BiSbSe2Te in Cm; PET-MAD-S 1.6+D3(BJ) (machine-learned potential); volume 30 Å3/atom
ordered InAs0.5P0.5 in No. 115; WC (remark: doubtful: it includes the strain energy of another functional's geometry); energy of mixing ΔE_mix (reference states: InAs and InP, both in space group F-43m) 6.486 meV atom⁻¹
C5 Ge1 Si6 in No. 157; HSE06@PBE; calculated maximum gap around the Fermi energy 2.315 eV; calculated E_gap (HOMO-LUMO) 2.315 eV
Hf1 S1 Se3 Zr1 in No. 6; PBE+D3(BJ); E_form -1.4 eV atom⁻¹
Bi1 O3 Ru1 in No. 161, substitutional Pb impurity at the Bi site, substituted fraction x = 1/6; GGA-PBEsol; energy of substitution 0.0 eV
orthorhombic PdSi, (001) slab, 12.2 Å thick; GGA-PBE; density of states N(E) averaged over approximately EF ± 0.2 eV 0.402 states/eV per atom
Hg2 S1 Te2 Zn1 in No. 8; PET-MAD-S 1.6 (machine-learned potential); compression modulus 46 GPa
Sb4As2PNF2 in Cm; r²SCAN (remark: doubtful: it includes the strain energy of another functional's geometry); E_form -0.4 eV atom⁻¹
rhombohedral GaF3, neutral Ga vacancy, periodic cell with 32 atoms; r²SCAN; largest local spin magnetic moment μ_spin 0.494 μ_B
In2AlSbAs2 in P3m1; r²SCAN (remark: doubtful: it includes the strain energy of another functional's geometry); E_form -0.3 eV atom⁻¹
Mo2V2Se3Te5 in Pm, sheet, 2 layers; LDA; calculated E_gap 0.0 eV
Ti2TaVO8 in P1; HSEsol; magnetic moment 0.2 Bohr magnetons per atom
ZrSi5N8 in I-4, neutral Si vacancy (site 1 of 2), 28-atom cell, from the pure elements; PET-OMat-S (machine-learned potential); E_form 7.3 eV
ordered Hf0.5Zr0.5Se2 in No. 12, freestanding sheet, 2-layer; PBE+D3(BJ); energy of cleavage 0.5 J m-2
In1 Sb1 Se2 Te1, freestanding sheet; PBE+D3 (remark: doubtful); IP 5.7 eV
CdZnO2 in Pmc21, (010) surface, 18.0 Å film; revPBE; calculated direct gap Eg,dir 0.376 eV